Calculated properties

gaseous Ge(NHMe)4, name: tetrakis(methylamino)germane
functional: binary-encounter-Bethe (BEB) theory on G0W0 levels//ωB97X-D3(BJ)
remark: this method missed its lab check
peak total electron-impact ionisation cross-section: 26.7 Å²

gaseous BF2(NH3), name: amminedifluoroboron
functional: binary-encounter-Bethe (BEB) theory on G0W0 levels//ωB97X-D3(BJ)
remark: this method missed its lab check
peak total electron-impact ionisation cross-section: 7.44 Å²

gaseous [ZnBr2]2, name: zinc dibromide dimer
functional: binary-encounter-Bethe (BEB) theory on Hartree-Fock orbitals with an ωB97M-V threshold
remark: this method missed its lab check
peak total electron-impact ionisation cross-section: 19.4 Å²

gaseous SiCl2(SMe), name: dichloro(methanethiolato)silicon
functional: binary-encounter-Bethe (BEB) theory on G0W0 levels//ωB97X-D3(BJ)
remark: this method missed its lab check
peak total electron-impact ionisation cross-section: 17.0 Å²

gaseous V(tBu)Cl3, name: (tert-butyl)trichlorovanadium
functional: binary-encounter-Bethe (BEB) theory on G0W0 levels//ωB97X-D3(BJ)
remark: not checked against measurements
peak total electron-impact ionisation cross-section: 25.4 Å²
electron ionization (EI) cross-section peak energy: 72 eV

gaseous GaMe(NMe2), name: (dimethylamido)(methyl)gallium
functional: binary-encounter-Bethe (BEB) theory on G0W0 levels//ωB97X-D3(BJ)
remark: this method missed its lab check
peak total electron-impact ionisation cross-section: 15.5 Å²

gaseous GeMe2(OMe)2, name: dimethoxydimethylgermane
functional: binary-encounter-Bethe (BEB) theory on Hartree-Fock orbitals with an ωB97M-V threshold
remark: this method missed its lab check
peak total electron-impact ionisation cross-section: 17.1 Å²

gaseous GeCl3(dmae), name: trichloro(2-dimethylaminoethoxy)germane
functional: binary-encounter-Bethe (BEB) theory on G0W0 levels//ωB97X-D3(BJ)
remark: this method missed its lab check
peak total electron-impact ionisation cross-section: 28.4 Å²

gaseous ZnMe(OPh), name: methyl(phenoxo)zinc
functional: binary-encounter-Bethe (BEB) theory on Hartree-Fock orbitals with an ωB97M-V threshold
remark: this method missed its lab check
peak total electron-impact ionisation cross-section: 19.3 Å²

gaseous InF2Cl, name: chlorodifluoroindium
functional: binary-encounter-Bethe (BEB) theory on Hartree-Fock orbitals with an ωB97M-V threshold
remark: this method missed its lab check
peak total electron-impact ionisation cross-section: 7.98 Å²

gaseous SbBr2, name: antimony dibromide
functional: binary-encounter-Bethe (BEB) theory on Hartree-Fock orbitals with an ωB97M-V threshold
remark: this method missed its lab check
peak total electron-impact ionisation cross-section: 12.5 Å²

gaseous SnHI3, name: hydridotriiodotin
functional: binary-encounter-Bethe (BEB) theory on G0W0 levels//ωB97X-D3(BJ)
remark: this method missed its lab check
peak total electron-impact ionisation cross-section: 21.0 Å²

gaseous ZrF3(NH2), name: amidotrifluorozirconium
functional: binary-encounter-Bethe (BEB) theory on G0W0 levels//ωB97X-D3(BJ)
remark: not checked against measurements
peak total electron-impact ionisation cross-section: 10.1 Å²
electron ionization (EI) cross-section peak energy: 101 eV

gaseous AsCl2(NEt2), name: dichloro(diethylamino)arsine
functional: binary-encounter-Bethe (BEB) theory on Hartree-Fock orbitals with an ωB97M-V threshold
remark: this method missed its lab check
peak total electron-impact ionisation cross-section: 21.9 Å²

gaseous RuBr, name: ruthenium monobromide
functional: binary-encounter-Bethe (BEB) theory on G0W0 levels//ωB97X-D3(BJ)
remark: not checked against measurements
peak total electron-impact ionisation cross-section: 11.9 Å²
electron ionization (EI) cross-section peak energy: 63 eV

gaseous Ge(SiH3)2, name: bis(silyl)germanium
functional: binary-encounter-Bethe (BEB) theory on Hartree-Fock orbitals with an ωB97M-V threshold
remark: this method missed its lab check
peak total electron-impact ionisation cross-section: 13.3 Å²